{"compound": "CuInO3", "space_group": "R3m", "system": "F substituting for O (site 3 of 3), 1 in 21", "method": "PBEsol", "mean density of states in a window of roughly ±0.4 eV centred on E_F [states/eV per atom]": 0.458}
{"compound": "NaNpCO5", "space_group": "Pmn21, orthorhombic", "system": "neutral oxygen vacancy (V_O) (site 1 of 4), 32-atom cell", "method": "SOGGA11", "total spin moment m_s of the cell [μ_B]": 8, "max. atomic spin moment m_s [μ_B]": 2.110}
{"compound": "wolframite-type magnesium molybdate", "system": "gold dopant on a magnesium site (Au_Mg), 1 in 4", "method": "r²SCAN", "unit-cell edge length a [angstrom]": 4.734, "cell parameter along the b axis [angstrom]": 5.805, "lattice constant c [angstrom]": 4.920, "average distance from the impurity site to the 6 nearest atoms [angstrom]": 2.216, "per-atom volume change ΔV/V_0 [%]": 3.758}
{"compound": "SrHfO3", "space_group": "R-3c", "system": "neutral O vacancy, 30-atom cell", "method": "HSE06", "computed widest DOS gap near the Fermi level E_F [eV]": 3.102, "computed electronic gap between occupied and empty levels [eV]": 1.819, "measured": "undoped SrHfO3 (cubic perovskite, Pm-3m): band gap = 6.1 eV"}
{"compound": "AcAt3", "space_group": "P63/m, hexagonal", "method": "r²SCAN", "formation energy from the elements [eV per atom]": -1.89}
{"compound": "Ba5Nb4O15", "space_group": "P-3m1, trigonal", "system": "hafnium dopant on a niobium site (Hf_Nb) (3-fold site), 1 in 4", "method": "PBEsol", "total spin moment m_s of the cell [μ_B]": 1.002, "max. atomic spin moment m_s [μ_B]": 0.248}
{"compound": "Hf2GaAl3", "space_group": "R-3m, rhombohedral", "method": "LDA", "mean density of states in a window of roughly ±0.4 eV centred on E_F [states/eV per atom]": 0.370}
{"compound": "ZnCd3Hg6S4Te6", "space_group": "Pm", "method": "SG4", "computed band gap [eV]": 0.00}
{"compound": "Ag2ZnAlTe4", "space_group": "I-4", "system": "Ge substituting for Al, 1 in 4", "method": "r²SCAN", "unit-cell edge length a [angstrom]": 6.319, "lattice constant c [angstrom]": 12.14, "average distance from the impurity site to the 4 nearest atoms [angstrom]": 2.637, "per-atom volume change ΔV/V_0 [%]": 0.141}
{"compound": "Hf2Nb7C6", "space_group": "P1, triclinic", "method": "PBEsol", "formation energy from the elements [eV per atom]": -0.69}
{"compound": "hafnium monosilicide", "space_group": "C2/c, monoclinic", "method": "PBEsol", "Debye temperature (elastic) [K]": 405.1}
{"compound": "CuAu-type NbIr", "system": "silver dopant on a niobium site (Ag_Nb), 1 in 16", "method": "HSE12s", "mean density of states in a window of roughly ±0.4 eV centred on E_F [states/eV per atom]": 0.642}
{"compound": "CaInClBr2", "space_group": "Cmcm, orthorhombic", "method": "HISS", "CBM effective mass [m0]": 1.43}
{"compound": "MgZnSe2", "space_group": "Pna21, orthorhombic", "method": "PBEsol", "reciprocal of the direction-averaged inverse hole effective mass [m0]": 0.384, "G_Hill [GPa]": 19.46, "E_Hill [GPa]": 52.25, "Poisson's ratio (Voigt–Reuss–Hill average)": 0.343, "longitudinal sound velocity v_l (polycrystalline) [km s⁻¹]": 4.377}
{"compound": "CuHf2Bi3", "space_group": "P-4m2", "system": "Ge substituting for Bi (8-fold site), 1 in 12", "method": "r²SCAN", "unit-cell edge length a [angstrom]": 4.000, "lattice constant c [angstrom]": 8.665, "average distance from the impurity site to the 8 nearest atoms [angstrom]": 2.786, "per-atom volume change ΔV/V_0 [%]": -1.819}
{"compound": "Y2Ag2TeS3", "space_group": "Cm", "method": "r²SCAN", "atomic volume [Å3/atom]": 23.7}